Compound	Symmetry	Case	Theory	Remark	Result
Al2Ni3Mo	P4/mmm	-	HSE12	-	density of electronic states g(E) within roughly 0.4 eV on either side of the Fermi level 0.416 states/eV per atom
ZnNiV3Ti	I4/mmm	-	HSE06 hybrid DFT	-	density of electronic states g(E) within roughly 0.4 eV on either side of the Fermi level 0.607 states/eV per atom
Ti5TaC4Si2	P3m1	-	GAM	-	density of electronic states g(E) within roughly 0.4 eV on either side of the Fermi level 0.293 states/eV per atom
TlPd2Pt	C2/m	-	DFT (PBEsol)	-	density of electronic states g(E) within roughly 0.4 eV on either side of the Fermi level 0.829 states/eV per atom; highest Γ-point phonon frequency of the simulation cell 184.2 cm⁻¹
Sn2Zn4AuCuCa2	Amm2	-	DFT (PBEsol)	-	density of electronic states g(E) within roughly 0.4 eV on either side of the Fermi level 0.407 states/eV per atom; shear modulus (VRH average) 19.56 GPa; E_VRH 53.56 GPa; highest Γ-point phonon frequency of the simulation cell 236.9 cm⁻¹; ΔE_mix vs. I4mm CaAuZn2Sn and I4mm CaCuZn2Sn -3.281 meV atom⁻¹; Poisson's ratio (Voigt–Reuss–Hill average) 0.369
InAgSe2	C2/m	-	r2SCAN meta-GGA	-	density of electronic states g(E) within roughly 0.4 eV on either side of the Fermi level 0.274 states/eV per atom
Ir2SnGeTe8	P-1	-	HSE06 hybrid DFT	-	density of electronic states g(E) within roughly 0.4 eV on either side of the Fermi level 0.358 states/eV per atom; highest Γ-point phonon frequency of the simulation cell 187.3 cm⁻¹; ΔE_mix vs. C2/m IrSnTe4 and C2/m IrGeTe4 6.100 meV atom⁻¹
Mg3Pd3Zn2	Immm	-	HISS	doubtful: it relaxed to a cell whose proportions differ from the given one's by over 8%	density of electronic states g(E) within roughly 0.4 eV on either side of the Fermi level 0.231 states/eV per atom
Sc5YSe3S3	Cm	-	r2SCAN meta-GGA	-	density of electronic states g(E) within roughly 0.4 eV on either side of the Fermi level 0.320 states/eV per atom; highest Γ-point phonon frequency of the simulation cell 354.6 cm⁻¹; ΔE_mix vs. R3m Sc2SeS and R3m Y2SeS 20.23 meV atom⁻¹
HfRu2TiO8	Cmm2	on the lattice of HfZr2TiO8	HLE17	-	density of electronic states g(E) within roughly 0.4 eV on either side of the Fermi level 0.535 states/eV per atom
Pt2Sr3BaI2	Pm	-	HSE06 hybrid DFT	-	density of electronic states g(E) within roughly 0.4 eV on either side of the Fermi level 0.349 states/eV per atom; ΔE_mix vs. P21/m Sr2PtI and P21/m Ba2PtI 16.33 meV atom⁻¹
ordered Ge0.5Si0.5	P4/nmm	using the PdSi cell parameters	HSE06 hybrid DFT	-	density of electronic states g(E) within roughly 0.4 eV on either side of the Fermi level 0.338 states/eV per atom
InCoO4	P2_1/c	-	rMS-RPBEl	-	density of electronic states g(E) within roughly 0.4 eV on either side of the Fermi level 0.364 states/eV per atom; spin polarization near EF -91.91 %; maximum site-projected spin moment 0.842 μ_B
Ga4Al3N5AsP	Cm	-	DFT-LDA	-	density of electronic states g(E) within roughly 0.4 eV on either side of the Fermi level 0.062 states/eV per atom
Ta3Au2	I4/mmm	-	DFT (PBEsol)	-	density of electronic states g(E) within roughly 0.4 eV on either side of the Fermi level 0.592 states/eV per atom
Zn2MgSb2	C2/m	-	DFT-LDA	-	density of electronic states g(E) within roughly 0.4 eV on either side of the Fermi level 0.201 states/eV per atom
Sn8Cu2CoIn	I4/mmm	-	optB86b-vdW	-	density of electronic states g(E) within roughly 0.4 eV on either side of the Fermi level 0.548 states/eV per atom
NbCoPd	Imm2	-	DFT-LDA	-	density of electronic states g(E) within roughly 0.4 eV on either side of the Fermi level 0.894 states/eV per atom
Ti2Zr2SiGe	Imma	-	HSE06 hybrid DFT	-	density of electronic states g(E) within roughly 0.4 eV on either side of the Fermi level 0.609 states/eV per atom; shear modulus (VRH average) 69.33 GPa; E_VRH 178.7 GPa; highest Γ-point phonon frequency of the simulation cell 354.8 cm⁻¹; ΔE_mix vs. P4/nmm ZrTiSi and P4/nmm ZrTiGe 0.295 meV atom⁻¹; Poisson's ratio (Voigt–Reuss–Hill average) 0.289
Sc6As3TeSe2	C2/m	-	r2SCAN+D3(BJ)-ATM+SOC	-	density of electronic states g(E) within roughly 0.4 eV on either side of the Fermi level 0.428 states/eV per atom
TaMo2VS8	Pmm2	shear strain of +3% between the [010] and [100] directions	HSE06+D3(BJ)	-	density of electronic states g(E) within roughly 0.4 eV on either side of the Fermi level 0.311 states/eV per atom; E_strain 0.921 meV atom⁻¹; shearing stress (τ) 0.556 GPa
NbSc2SiO7	Cm	using the Sc2NbVO7 cell parameters	TPSS	doubtful: a missing or small moment may come from starting with too little spin, or none	density of electronic states g(E) within roughly 0.4 eV on either side of the Fermi level 0.414 states/eV per atom
Ta7NbPt4	I4mm	-	DFT (PBEsol)	-	density of electronic states g(E) within roughly 0.4 eV on either side of the Fermi level 0.778 states/eV per atom; shear modulus (VRH average) 79.23 GPa; E_VRH 213.4 GPa; highest Γ-point phonon frequency of the simulation cell 219.1 cm⁻¹; ΔE_mix vs. P4/nmm Nb2Pt and P4/nmm Ta2Pt -5.362 meV atom⁻¹; Poisson's ratio (Voigt–Reuss–Hill average) 0.347
IrNi2Mn3Hf6	Immm	-	r2SCAN meta-GGA	-	density of electronic states g(E) within roughly 0.4 eV on either side of the Fermi level 0.639 states/eV per atom; highest Γ-point phonon frequency of the simulation cell 229.1 cm⁻¹; ΔE_mix vs. Fm-3m Hf2MnIr and Fm-3m Hf2MnNi 9.313 meV atom⁻¹
Ni2RuPtSi2	P4mm	-	PBEsol+SOC	-	density of electronic states g(E) within roughly 0.4 eV on either side of the Fermi level 0.739 states/eV per atom
WB	P21/m	-	HSE06 hybrid DFT	-	density of electronic states g(E) within roughly 0.4 eV on either side of the Fermi level 0.316 states/eV per atom
Sb4Si3GeS4	I-42m	-	DFT-LDA	-	density of electronic states g(E) within roughly 0.4 eV on either side of the Fermi level 0.456 states/eV per atom
Bi2Sc6SbS3	C2/m	uniaxial strain ∥ [010]: -1.6%	DFT (PBEsol)	-	density of electronic states g(E) within roughly 0.4 eV on either side of the Fermi level 0.551 states/eV per atom; E_strain 1.685 meV atom⁻¹; σ (uniaxial, tension positive) -1.445 GPa
Ta3Ni	Pm-3n	-	HSE06 hybrid DFT	doubtful: the average over energy may be far from the value at the Fermi level itself, and can even change the other way	density of electronic states g(E) within roughly 0.4 eV on either side of the Fermi level 0.772 states/eV per atom
V2Ag3Au5	Amm2	-	AM05	-	density of electronic states g(E) within roughly 0.4 eV on either side of the Fermi level 0.778 states/eV per atom; spin polarization near EF 0.06 %; maximum site-projected spin moment 0.069 μ_B
VNb2S3	R32	-	TM	-	density of electronic states g(E) within roughly 0.4 eV on either side of the Fermi level 0.713 states/eV per atom; ΔE_mix vs. P-6m2 NbS and P-6m2 VS 19.64 meV atom⁻¹
W4Ti	P-1	-	HSE06 hybrid DFT	-	density of electronic states g(E) within roughly 0.4 eV on either side of the Fermi level 0.484 states/eV per atom